* Pb₃SeO₆ [#148]: SevenNet-l3i5 (machine-learned potential) shear modulus (Hill average) 24.03 GPa, Young's modulus (Hill average) 64.68 GPa, elastic constant C11 103.3 GPa, elastic constant C12 61.84 GPa, elastic constant C13 47.29 GPa, elastic constant C33 110.9 GPa
* SnSSe [Pmc21]: HSE06+D3 volume 25.1 Å³ per atom
* Ta₂RuCo₃Ni₂ [#65]: PBEsol formation energy -0.29 eV per atom
* LaAlS₃ [#167], under uniaxial strain of -1.5% in the [11̄00] direction: HSE06 (remark: doubtful: the cells may differ in a second way, such as a distortion that only some of them made, so their differences needn't come from the stated change) theoretical smallest direct gap 2.179 eV
* Co₂MnPd [#129]: r2SCAN (remark: doubtful) orbital moment of the most magnetic element 0.013 μB
* FePb₂C₆N₆ [#147]: HSE06 theoretical band gap 4.80 eV
* Y3Hg2Al7 [R-3m]: PBEsol formation energy -0.42 eV per atom
* Mn₅Ni₆Si [#71]: r2SCAN formation energy -0.34 eV per atom
* Ge₆Si₅C₃ [#8], at 6 GPa: r2SCAN lattice constant a 25.30 Å, lattice constant b 3.523 Å, lattice constant c 5.076 Å, density 4.579 g/cm³, mean distance to the nearest neighbour 2.039 Å, shortest distance from Si to its first shell of neighbours 1.887 Å
* Ga₅AlN₂As₄ [#8], under uniaxial strain of -1.5% in the [001] direction: PBEsol theoretical band gap 0.00 eV
* LiReO4 [I41cd]: HSE06 formation energy -1.84 eV per atom [lab value: LiReO4 (phase not stated): formation enthalpy -1060.4 kJ/mol (298.15 K)]
* WO₃ [#113], +1.5% (110) biaxial strain: PBEsol (remark: doubtful) hole mass (harmonic mean over directions) 1.664 m_e
* Ba₃FeSn₂O₉ [#164]: r2SCAN density of states within about 0.4 eV of the Fermi level 0.111 states/eV per atom, spin polarisation near the Fermi level 83.74 %, largest spin moment on one atom 3.519 μB
* C₇F₅N [#7]: HSE06+D3 theoretical smallest direct gap 4.899 eV
* Ba₃Al₂Se₆ [#139]: rMGGAC density of states within about 0.4 eV of the Fermi level 0.061 states/eV per atom
* Cu₅Ag₅Sn₂ [#47]: SevenNet-0 (machine-learned potential) bulk modulus 91 GPa
* C₄H₈N₁₀O₈ [#2], -1.5% (001) biaxial strain: HSE06+D3(BJ) theoretical band gap 3.69 eV
* LiMgIr4Sn4 [Pmm2], -1.5% biaxial strain in the (001) plane: r2SCAN lattice constant a 4.270 Å, lattice constant b 4.354 Å, lattice constant c 9.841 Å, density 11.57 g/cm³, mean distance to the nearest neighbour 2.664 Å, shortest distance from Mg to its first shell of neighbours 2.741 Å
* MgHgO₂ [#59]: SevenNet-l3i5 (machine-learned potential) bulk modulus 99 GPa
* CrPdAu₆ [#12]: optB88-vdW net magnetic moment 0.53 μB per atom
* MgPtO3 [P6322]: M06-HF theoretical band gap 10.66 eV
* In₂Al₂SbAs₃ [#156]: r²SCANh theoretical smallest direct gap 0.982 eV
* ZnCdHg₄Se₂Te₄ [#5]: HSE06 volume 31.6 Å³ per atom
* Ca₃CdNb₂O₉ [#164]: AM05 (remark: doubtful: it includes the strain energy of another functional's geometry) formation energy -2.60 eV per atom
* Mo₂TiSe₃Te₃ [#8]: r²SCAN+rVV10 density of states within about 0.2 eV of the Fermi level 0.298 states/eV per atom
* Cd3HgS2Te2 [Pmm2]: r2SCAN transverse speed of sound in a polycrystal 1.558 km/s, elastic Debye temperature 167.9 K
* CdAl₄Sb₄S [#160]: r2SCAN formation energy -0.38 eV per atom
* Ti3Co3RuAl [C2221], +2.25% shear strain between [100] and [010]: PBEsol mean distance to the nearest neighbour 2.499 Å, shortest distance from Co to its first shell of neighbours 2.465 Å, longest distance from Co to its first shell of neighbours 3.005 Å
* ScInSe₂ [#164]: PBEsol bulk modulus 46 GPa
* AuCuIn₂Si₄ [#156]: r2SCAN theoretical band gap 0.00 eV
* Ta₆V₂Pd [#71], under uniaxial strain of +1.5% in the [010] direction: SevenNet-0 (machine-learned potential) (remark: doubtful: it relaxed to a cell whose proportions differ from the given one's by over 8%) energy relative to the unstrained cell 0.741 meV/atom, uniaxial stress, positive in tension 0.914 GPa
* InGaAl₂Sb₄ [#160]: SevenNet-l3i5 (machine-learned potential) volume 31.7 Å³ per atom